Calculated properties

crystal; symmetry; functional; relative energy E_rel (reference: R3m structure) [meV per atom]
silicon carbide; No. 194; GFN1-xTB (tight binding); 851.0